[r²SCAN] alpha-Al2O3 [R-3c], P on Al's site, charge -2, C3 symmetry: average distance between the defect P atom and 3 neighboring O atoms = 1.930 Å, total spin moment m_spin = 0 Bohr magnetons